First-principles data

PBEsol on rescaled r2SCAN geometries gives a free-standing 1.24 nm thick (111) film of TiSi2 in Fddd (with a the shortest axis and c the longest, 20 atomic layers, both faces Si-terminated and cut 0.28 Å above the next Si layer, with 4.4 H atoms/nm² adsorbed in an ordered layer on the top face, 300 K, current along [10-1]) (remark: not checked against measurements) a ballistic conductance per unit width G/W of 5.52 G₀/nm, a ballistic electrical conductance divided by cross-section area of 0.346 ×10¹⁵ S/m², a bulk-normalized ballistic conductance per area of 0.592 and a conductivity normalised by its bulk value at the same constant τ of 0.311.